ωB97M-V//r2SCAN+rVV10 run on beta-ZrF₄ (1̄11), reaction Zr* + 4 F* + Ga(NMe2)3(g) → Zr vacancy + ZrF3(NMe2)(g) + GaF(NMe2)2(g) at a top Zr atom (originally bonded to 6 F), surface area of 1.80 nm² per cell (remark: r2SCAN+rVV10 missed its lab check on which materials etch) finished: overall energy of reaction per atom etched = 3.19 eV
RPBE//r2SCAN+rVV10 run on NiCl₂ in its bulk form [R-3m], etch reaction NiCl2(s) + 2 HCOOH(g) → Ni(HCOO)2(g) + 2 HCl(g) (remark: only r2SCAN+rVV10 has a lab check's verdict; another spin state is close in energy) finished: overall energy of reaction per atom etched = 1.70 eV
HSE06-D3(BJ)//r2SCAN+rVV10 run on (100) facet of HfF₄, reaction Hf* + 4 F* + 3 Si(CH3)3(OCH3)(g) → Hf vacancy + HfF(OCH3)3(g) + 3 SiF(CH3)3(g) at a top Hf atom (originally bonded to 6 F), surface area of 1.52 nm² per cell (remark: r2SCAN+rVV10 missed its lab check on which materials etch) finished: overall energy of reaction per atom etched = 2.88 eV
HSE06-D3(BJ)//r2SCAN+rVV10 run on Ga₂O₃ in its bulk form [C2/m], etch reaction 1/2 Ga2O3(s) + 3 Htfac(g) → Ga(tfac)3(g) + 1.5 H2O(g) (tfac = trifluoroacetylacetonate) (remark: only r2SCAN+rVV10 has a lab check's verdict) finished: overall energy of reaction per atom etched = -0.04 eV
r2SCAN+rVV10 run on (100) facet of HfF₄, reaction Hf* + 4 F* + HCl(g) → Hf vacancy + HfF3Cl(g) + HF(g) at a top Hf atom (originally bonded to 6 F), surface area of 1.52 nm² per cell (remark: this method missed its lab check on which materials etch) finished: overall energy of reaction per atom etched = 3.83 eV
ωB97M-V//r2SCAN+rVV10 run on (110) facet of ZnF₂, reaction Zn* + 2 F* + Al(CH3)3(g) → Zn vacancy + ZnF(CH3)(g) + AlF(CH3)2(g) at a top Zn atom (originally bonded to 5 F), surface area of 1.65 nm² per cell (remark: r2SCAN+rVV10 missed its lab check on which materials etch) finished: overall energy of reaction per atom etched = 2.33 eV
HSE06-D3(BJ)//r2SCAN+rVV10 run on LaF₃ in its bulk form [P-3c1], etch reaction LaF3(s) + H(Me2amd)(g) → LaF2(Me2amd)(g) + HF(g) (Me2amd = N,N'-dimethylacetamidinate) (remark: only r2SCAN+rVV10 has a lab check's verdict) finished: overall energy of reaction per atom etched = 4.70 eV
RPBE//r2SCAN+rVV10 run on ZnO in its bulk form [P63mc], etch reaction ZnO(s) + 2 HCl(g) + 2 CH3CN(g) → ZnCl2(CH3CN)2(g) + H2O(g) (remark: only r2SCAN+rVV10 has a lab check's verdict) finished: overall energy of reaction per atom etched = -1.41 eV
ωB97M-V//r2SCAN+rVV10 run on α-AlF₃(112̄0), reaction Al* + 3 F* + SiCl4(g) → Al vacancy + AlF2Cl(g) + SiFCl3(g) at a top Al atom (originally bonded to 5 F), surface area of 1.39 nm² per cell (remark: r2SCAN+rVV10 missed its lab check on which materials etch) finished: overall energy of reaction per atom etched = 3.74 eV
rev-vdW-DF2//r2SCAN+rVV10 run on surface-fluorinated α-Al₂O₃(0001), 15.3 F nm⁻², reaction Al* + 3 F* + THF(g) → Al vacancy + AlF3(THF)(g) at a top Al atom (originally bonded to 3 O and 3 F), surface area of 1.37 nm² per cell (remark: not checked against measurements) finished: overall energy of reaction per atom etched = 2.41 eV
RPBE//r2SCAN+rVV10 run on fluorinated (1̄11) surface of monoclinic HfO₂ with 18.3 F atoms per nm², reaction Hf* + 4 F* + 2 SiBr4(g) → Hf vacancy + HfF2Br2(g) + 2 SiFBr3(g) at a top Hf atom (originally bonded to already come out onto the surface, 6.3 Å from its site, and has 6 F), restructured surface, 1.31 nm² supercell (remark: r2SCAN+rVV10 missed its lab check on which materials etch; the surface has many rebuilt forms, and lower ones may exist; the surface is metastable, as it has a lower form) finished: overall energy of reaction per atom etched = 0.57 eV
rev-vdW-DF2//r2SCAN+rVV10 run on bare MgO(100), reaction Mg* + 2 HCl(g) + 2 PMe3(g) → Mg vacancy holding 2 H + MgCl2(PMe3)2(g) at a top Mg atom (originally bonded to 5 O), 1.41 nm² cell (remark: not checked against measurements) finished: overall energy of reaction per atom etched = -0.89 eV
r2SCAN+rVV10 run on Cu(111) (one adatom), reaction Cu* + 2 HCl(g) + PMe3(g) → CuCl2(PMe3)(g) + H2(g) at the added Cu atom (originally bonded to 3 Cu), surface area of 1.37 nm² per cell (remark: not checked against measurements) finished: overall energy of reaction per atom etched = -1.42 eV
r2SCAN+rVV10 run on fluorinated (1̄11) surface of monoclinic HfO₂ with 18.3 F atoms per nm², reaction Hf* + 4 F* + HI(g) → Hf vacancy + HfF3I(g) + HF(g) at a top Hf atom (originally bonded to already come out onto the surface, 6.3 Å from its site, and has 6 F), restructured surface, 1.31 nm² supercell (remark: this method missed its lab check on which materials etch; the surface has many rebuilt forms, and lower ones may exist; the surface is metastable, as it has a lower form) finished: overall energy of reaction per atom etched = 3.16 eV
rev-vdW-DF2//r2SCAN+rVV10 run on F-terminated bixbyite In₂O₃(111) (3.4 F nm⁻²), reaction In* + 3 F* + 2 SiI4(g) → In vacancy + InFI2(g) + 2 SiFI3(g) at a top In atom (originally bonded to 3 O and 3 F), surface area of 1.78 nm² per cell (remark: r2SCAN+rVV10 missed its lab check on which materials etch) finished: overall energy of reaction per atom etched = 2.61 eV
ωB97M-V//r2SCAN+rVV10 run on a-GaF₃, reaction Ga* + 3 F* + Sn(acac)2(g) → Ga vacancy + GaF2(acac)(g) + SnF(acac)(g) at a top Ga atom (originally bonded to 5 F), surface area of 1.39 nm² per cell (remark: r2SCAN+rVV10 missed its lab check on which materials etch; one site of one small amorphous model) finished: overall energy of reaction per atom etched = 1.72 eV
HSE06-D3(BJ)//r2SCAN+rVV10 run on ScF3(100) at its fivefold site, reaction Sc* + 3 F* + SiBr4(g) → Sc vacancy + ScF2Br(g) + SiFBr3(g) at a top Sc atom (originally bonded to 5 F), 1.62 nm² cell (remark: r2SCAN+rVV10 missed its lab check on which materials etch; the vacancy's form may be peculiar to r2SCAN+rVV10) finished: overall energy of reaction per atom etched = 5.43 eV
HSE06-D3(BJ)//r2SCAN+rVV10 run on (101̄4) facet of CoCl₂, reaction Co* + 2 Cl* + 2 pyridine(g) → Co vacancy + CoCl2(py)2(g) (py = pyridine) at a top Co atom (originally bonded to 5 Cl), surface area of 1.49 nm² per cell (remark: not checked against measurements) finished: overall energy of reaction per atom etched = 0.41 eV
rev-vdW-DF2//r2SCAN+rVV10 run on (110) facet of MgF₂, reaction Mg* + 2 F* + Al(CH3)3(g) → Mg vacancy + MgF(CH3)(g) + AlF(CH3)2(g) at a top Mg atom (originally bonded to 5 F), surface area of 1.58 nm² per cell (remark: r2SCAN+rVV10 missed its lab check on which materials etch) finished: overall energy of reaction per atom etched = 5.28 eV